Calculated properties

DFT-r2SCAN predicts that hexagonal TaRu3 intermetallic [P-6m2] has a compression modulus of 284 GPa.

DFT-r2SCAN predicts that Sc2GeSe [R-3m] has a compression modulus of 80 GPa.

DFT-r2SCAN gives CrSbO4 [I41md] a compression modulus of 222 GPa.

r²SCAN+rVV10 gives Pb3GeS4 [I4/mmm] a compression modulus of 62 GPa.

DFT-PBEsol predicts that L12 NbRu3 has a compression modulus of 296 GPa.

DFT-r2SCAN gives TiV6Ge [Pm-3] a compression modulus of 179 GPa.

Measurements on Ge (P43212) find a bulk modulus of 76 GPa (Ge-III, st12, pressure derivative fixed at 5, compression). DFT-r2SCAN gives tetragonal Ge [P43212] a compression modulus of 63 GPa.

DFT-r2SCAN gives Mn2Al [I4/mmm] a compression modulus of 87 GPa.

r²SCAN+rVV10 gives monoclinic indium aluminum phosphide InAl2P3 [Cc] a compression modulus of 84 GPa.

DFT-r2SCAN gives tetragonal aluminum tungsten oxide Al2WO6 [P42/mnm] a compression modulus of 241 GPa.

DFT-r2SCAN predicts that tetragonal TaMo2Be2 intermetallic [P4/mbm] has a compression modulus of 224 GPa.

r²SCAN+rVV10 gives hexagonal titanium sulfide TiS [P-6m2] a compression modulus of 153 GPa.